Relaxed structures from a DFT study of interstitial H in ZnS (F-43m)

They can include metastable forms, forms that only their symmetry keeps from distorting, and reference structures, such as a clean host or a free molecule. Many lattices were held, and may come from another functional. Learned potentials proposed many of the starting structures, and made any amorphous part.

A supercell with the defect (1 H, 32 S and 32 Zn atoms, charge -1), relaxed in r2SCAN:
65
Lattice="0 10.7803 0 -10.7803 0 0 0 0 10.7803" pbc="T T T"
Zn -0.02 0.013 0.039
Zn -8.059 2.704 0
Zn -2.682 2.677 0.039
Zn -10.772 5.418 0
Zn -5.39 5.387 -0.001
S -9.328 1.308 1.321
S -4.153 1.388 1.316
S -1.387 4.148 1.321
S -1.307 9.323 1.316
S -6.744 4.069 1.353
S -9.407 6.732 1.353
S -4.067 6.742 1.355
S -6.734 9.409 1.355
H -1.358 1.337 1.472
Zn -2.409 0.287 2.449
Zn -0.3 2.396 2.439
Zn -5.432 2.706 2.713
Zn -8.124 5.352 2.74
Zn -2.709 5.425 2.718
Zn -10.77 8.045 2.714
Zn -5.348 8.128 2.738
Zn -8.051 10.767 2.718
S -9.505 3.971 3.965
S -6.733 6.743 4.033
S -3.956 9.521 3.953
S -6.738 1.349 4.072
S -4.045 4.044 4.054
S -1.347 6.738 4.072
S -9.432 9.431 4.054
S -1.341 1.355 4.262
Zn -8.137 2.728 5.348
Zn -10.748 5.339 5.348
Zn -2.725 8.138 5.344
Zn -5.338 10.751 5.344
Zn -5.399 5.398 5.392
Zn -8.078 8.078 5.392
Zn -2.723 2.724 5.468
Zn -10.752 10.753 5.468
S -6.751 4.045 6.722
S -9.431 6.725 6.722
S -4.039 6.758 6.718
S -6.718 9.437 6.718
S -4.069 1.341 6.76
S -9.402 1.357 6.761
S -1.339 4.074 6.761
S -1.355 9.407 6.76
Zn -5.404 2.705 8.085
Zn -0.001 2.694 8.086
Zn -8.087 5.389 8.081
Zn -2.708 5.402 8.084
Zn -10.771 8.072 8.085
Zn -5.389 8.087 8.08
Zn -8.074 10.769 8.084
Zn -2.698 10.778 8.086
S -6.739 1.349 9.416
S -1.348 1.348 9.406
S -9.429 4.048 9.439
S -4.047 4.049 9.421
S -6.736 6.74 9.424
S -1.347 6.737 9.416
S -9.427 9.429 9.421
S -4.047 9.43 9.441
Zn -2.707 8.049 10.779
Zn -8.089 8.086 10.779
Zn -5.427 10.769 10.779

A supercell with the defect (1 H, 32 S and 32 Zn atoms, charge -1), relaxed in HSE06:
65
Lattice="0 10.7803 0 -10.7803 0 0 0 0 10.7803" pbc="T T T"
Zn -0.029 0.025 0.046
Zn -8.058 2.707 0
Zn -2.671 2.667 0.046
Zn -10.769 5.418 0
S -9.325 1.31 1.323
S -4.154 1.387 1.319
S -1.386 4.151 1.323
S -1.309 9.323 1.319
H -1.358 1.339 1.449
S -6.743 4.07 1.354
S -9.406 6.733 1.354
S -4.068 6.741 1.354
S -6.735 9.409 1.354
Zn -0.29 2.406 2.442
Zn -2.421 0.275 2.455
Zn -5.428 2.71 2.717
Zn -8.123 5.353 2.739
Zn -2.711 5.424 2.72
Zn -10.766 8.049 2.717
Zn -5.35 8.126 2.732
Zn -8.052 10.765 2.72
S -9.509 3.967 3.962
S -6.734 6.743 4.032
S -3.956 9.52 3.951
S -6.738 1.349 4.072
S -4.046 4.047 4.058
S -1.347 6.739 4.072
S -9.429 9.43 4.058
S -1.342 1.354 4.251
Zn -8.139 2.723 5.348
Zn -10.753 5.337 5.348
Zn -2.721 8.141 5.344
Zn -5.336 10.755 5.344
Zn -5.401 5.402 5.394
Zn -8.074 8.075 5.394
Zn -2.722 2.723 5.464
Zn -10.753 10.754 5.464
S -6.754 4.044 6.721
S -9.432 6.723 6.721
S -4.039 6.759 6.718
S -6.717 9.437 6.717
S -4.07 1.342 6.76
S -9.403 1.355 6.762
S -1.341 4.073 6.762
S -1.354 9.406 6.76
Zn -5.405 2.709 8.087
Zn -0.001 2.695 8.084
Zn -8.088 5.388 8.08
Zn -2.711 5.404 8.086
Zn -10.767 8.072 8.087
Zn -5.39 8.087 8.077
Zn -8.072 10.765 8.086
Zn -2.699 10.777 8.083
S -6.739 1.349 9.417
S -1.349 1.347 9.4
S -9.429 4.047 9.439
S -4.042 4.044 9.426
S -6.737 6.739 9.423
S -1.347 6.737 9.417
S -9.433 9.434 9.426
S -4.047 9.429 9.439
Zn -5.388 5.385 10.776
Zn -8.092 8.088 10.776
Zn -2.709 8.052 10.778
Zn -5.424 10.767 10.778

A supercell with the defect (1 H, 32 S and 32 Zn atoms, charge -1), relaxed in PBEsol:
65
Lattice="0 10.7803 0 -10.7803 0 0 0 0 10.7803" pbc="T T T"
Zn -0.024 0.018 0.039
Zn -8.06 2.704 0.001
Zn -2.678 2.672 0.039
Zn -10.772 5.416 0.001
Zn -2.706 8.051 -0.001
Zn -5.425 10.771 -0.001
S -9.331 1.307 1.322
S -4.149 1.39 1.317
S -1.389 4.145 1.322
S -1.306 9.327 1.317
S -6.745 4.07 1.354
S -9.406 6.732 1.354
S -4.066 6.742 1.354
S -6.734 9.41 1.354
H -1.366 1.33 1.455
Zn -0.303 2.393 2.434
Zn -2.424 0.272 2.461
Zn -5.43 2.709 2.713
Zn -8.122 5.354 2.742
Zn -2.711 5.424 2.718
Zn -10.768 8.047 2.714
Zn -5.35 8.126 2.734
Zn -8.052 10.765 2.718
S -9.505 3.971 3.966
S -6.731 6.745 4.032
S -3.955 9.522 3.951
S -6.738 1.35 4.071
S -4.045 4.046 4.056
S -1.346 6.739 4.071
S -9.43 9.431 4.056
S -1.34 1.356 4.252
Zn -2.722 8.138 5.345
Zn -5.338 10.754 5.345
Zn -8.136 2.727 5.351
Zn -10.749 5.34 5.351
Zn -5.4 5.401 5.394
Zn -8.075 8.076 5.394
Zn -2.721 2.723 5.467
Zn -10.753 10.756 5.467
S -6.751 4.046 6.722
S -9.43 6.725 6.722
S -4.038 6.76 6.718
S -6.716 9.438 6.718
S -4.069 1.342 6.759
S -9.402 1.357 6.761
S -1.339 4.074 6.761
S -1.354 9.408 6.759
Zn -5.405 2.708 8.087
Zn -0.002 2.694 8.085
Zn -8.088 5.388 8.082
Zn -2.71 5.404 8.085
Zn -10.768 8.071 8.086
Zn -5.389 8.087 8.079
Zn -8.072 10.767 8.085
Zn -2.699 10.778 8.085
S -6.739 1.35 9.417
S -1.349 1.347 9.405
S -9.429 4.047 9.439
S -4.045 4.048 9.423
S -6.736 6.741 9.423
S -1.346 6.738 9.417
S -9.429 9.431 9.423
S -4.046 9.43 9.441
Zn -5.391 5.386 10.778
Zn -8.091 8.086 10.778

A supercell with the defect (1 H, 32 S and 32 Zn atoms, charge -1), relaxed in RPBE:
65
Lattice="0 10.7803 0 -10.7803 0 0 0 0 10.7803" pbc="T T T"
Zn -0.026 0.022 0.047
Zn -8.057 2.707 0
Zn -2.674 2.67 0.047
Zn -10.769 5.419 0
S -9.323 1.31 1.324
S -4.156 1.388 1.318
S -1.386 4.153 1.324
S -1.308 9.32 1.318
S -6.744 4.072 1.354
S -9.404 6.732 1.354
S -4.07 6.741 1.355
S -6.735 9.406 1.355
H -1.359 1.338 1.462
Zn -2.424 0.273 2.464
Zn -0.286 2.411 2.452
Zn -5.432 2.709 2.717
Zn -8.126 5.35 2.743
Zn -2.713 5.426 2.722
Zn -10.767 8.044 2.717
Zn -5.347 8.13 2.736
Zn -8.05 10.763 2.722
S -9.521 3.955 3.948
S -3.941 9.535 3.934
S -6.732 6.744 4.029
S -6.738 1.349 4.075
S -4.045 4.045 4.057
S -1.347 6.739 4.075
S -9.432 9.431 4.057
S -1.34 1.356 4.263
Zn -8.144 2.726 5.345
Zn -10.75 5.332 5.345
Zn -2.725 8.146 5.339
Zn -5.33 10.752 5.339
Zn -5.401 5.401 5.393
Zn -8.075 8.076 5.393
Zn -2.725 2.725 5.472
Zn -10.751 10.752 5.472
S -6.756 4.044 6.716
S -9.432 6.72 6.716
S -4.038 6.764 6.712
S -6.713 9.438 6.712
S -4.072 1.34 6.762
S -9.4 1.357 6.763
S -1.339 4.076 6.763
S -1.356 9.404 6.762
Zn -5.408 2.711 8.085
Zn -0.002 2.694 8.086
Zn -8.09 5.387 8.08
Zn -2.713 5.407 8.084
Zn -10.766 8.068 8.085
Zn -5.389 8.087 8.078
Zn -8.069 10.763 8.084
Zn -2.699 10.777 8.086
S -6.739 1.349 9.415
S -1.349 1.347 9.404
S -9.429 4.047 9.44
S -4.042 4.045 9.423
S -6.736 6.74 9.421
S -1.347 6.738 9.415
S -9.432 9.434 9.423
S -4.047 9.429 9.441
Zn -5.39 5.384 10.775
Zn -2.71 8.049 10.779
Zn -8.092 8.087 10.775
Zn -5.428 10.767 10.779
